DFT results

## KBr(110)–Al(111) interface
r²SCAN+rVV10 results
remark: this method failed a lab check: a work of adhesion's change between two substrates
work of separation: 0.310 J/m²
min(W_sep, 2γ_metal): 0.312 J/m²
Young's contact angle: 134 °

## orthorhombic NiGe(001)/tetragonal Si₃Ge(210) [diamond structure (310)] junction
r²SCAN+rVV10 results
remark: this method failed a lab check: work of separation
work of separation: 2.20 J/m²

## rhombohedral Sb(0001)/L12 ScRh₃(100) junction, fit 3
r²SCAN+rVV10 results
work of separation: 2.89 J/m²
shortest interatomic distance across the interface: 2.49 Å
interfacial contact potential: -0.372 eV

## P63/mmc BN(0001) on I-42d CuGaSe2(110), fit 3
r²SCAN+rVV10 results
work of separation: 0.250 J/m²
shortest interatomic distance across the interface: 3.28 Å
interface dipole potential step ΔV: -0.116 eV

## layered antiperovskite Na₄OI₂(001)/tetragonal ScVO₄(110) junction
r²SCAN+rVV10 results
work of separation: 0.311 J/m²
shortest interatomic distance across the interface: 2.44 Å
interface dipole potential step ΔV: -0.631 eV

## P63/mmc InGaO3(10-12) on Fd-3m Si(111), fit 2
r²SCAN+rVV10 results
work of separation: 2.61 J/m²
shortest interatomic distance across the interface: 1.66 Å
interface dipole potential step ΔV: 0.301 eV

## orthorhombic FeP₂(001)/perovskite LaRhO₃(110) junction, fit 2
r²SCAN+rVV10 results
work of separation: 2.87 J/m²
shortest interatomic distance across the interface: 1.66 Å
interface dipole potential step ΔV: 2.04 eV

## trigonal CdAs₂O₆(10-10)/cubic Rb₂TeCl₆(100) junction
r²SCAN+rVV10 results
work of separation: 0.292 J/m²
shortest interatomic distance across the interface: 2.90 Å
interface dipole potential step ΔV: 2.08 eV